Computed values

With DFT (LDA), we obtain for monoclinic AuSi$_{4}$Sb$_{2}$ [C2/m] (+2% biaxial strain in the (001) plane) an electronic density of states near the Fermi level (within about 0.2 eV) of 0.413 states/eV per atom, a strain energy E$_{s}$ of 8.153 meV/atom and a ⟨σ$_{∥}$⟩ (tension positive) of 2.926 GPa.

Calculations on tetragonal MgTaBi [P4/nmm] (on the lattice of MgHfBi) with SG4 yield an electronic density of states near the Fermi level (within about 0.2 eV) of 0.789 states/eV per atom.

Calculations on cubic MnAu$_{2}$Ga [Fm$\bar{3}$m] (on the lattice of MnRh2Ga) with DFT-HSE06 yield an electronic density of states near the Fermi level (within about 0.2 eV) of 0.259 states/eV per atom, a spin polarization ratio near the Fermi energy of -23.69 % and a maximum site-projected spin moment of 4.116 Bohr magnetons.

Calculations on L1₂-ordered Pt$_{3}$Ag (+2.25% uniaxial strain along [111], other dimensions held) with DFT (LDA) yield an electronic density of states near the Fermi level (within about 0.2 eV) of 0.976 states/eV per atom and a mean Fermi velocity ⟨v$_{F}$⟩ of 4.025 10⁵ m/s.

Calculations on Ta3Nb2Ni [Cmmm] (on the lattice of Ta3V2Ni) with DFT-PBEsol yield an electronic density of states near the Fermi level (within about 0.2 eV) of 0.782 states/eV per atom.

Calculations on Sc2V3Rh [R-3m] with OFR2 yield an electronic density of states near the Fermi level (within about 0.2 eV) of 1.591 states/eV per atom.

With MS-B86bl, we obtain for tetragonal ZrNiGe$_{2}$ [P4/nmm] (remark: doubtful) an electronic density of states near the Fermi level (within about 0.2 eV) of 0.626 states/eV per atom.

With BEEF-vdW, we obtain for trigonal PdNi$_{2}$ [P$\bar{3}$m1] an electronic density of states near the Fermi level (within about 0.2 eV) of 1.686 states/eV per atom, a mean Fermi velocity ⟨v$_{F}$⟩ of 2.419 10⁵ m/s, a spin polarization ratio near the Fermi energy of -78.99 % and a maximum site-projected spin moment of 0.755 Bohr magnetons.

With DFT-PBEsol, we obtain for orthorhombic Ba$_{3}$Ni$_{2}$O$_{5}$ [Cmmm] an electronic density of states near the Fermi level (within about 0.2 eV) of 0.613 states/eV per atom, a spin polarization ratio near the Fermi energy of -53.99 % and a maximum site-projected spin moment of 0.320 Bohr magnetons.

With BLYP, we obtain for trigonal CaRh$_{2}$S$_{6}$ [P$\bar{3}$1m] (remark: doubtful: the average over energy may be far from the value at the Fermi level itself, and can even change the other way) an electronic density of states near the Fermi level (within about 0.2 eV) of 0.456 states/eV per atom.

Calculations on cubic CoRu$_{7}$ [Fm$\bar{3}$m] (on the lattice of CoNi7) with DFT-HSE06 yield an electronic density of states near the Fermi level (within about 0.2 eV) of 0.511 states/eV per atom, a spin polarization ratio near the Fermi energy of -5.59 % and a maximum site-projected spin moment of 0.801 Bohr magnetons.

Calculations on tetragonal FeZr$_{2}$Ga$_{2}$ [P4/mbm] (on the lattice of FeTi2Ga2) with optB88-vdW yield an electronic density of states near the Fermi level (within about 0.2 eV) of 0.472 states/eV per atom, a spin polarization ratio near the Fermi energy of -9.45 % and a maximum site-projected spin moment of 0.931 Bohr magnetons.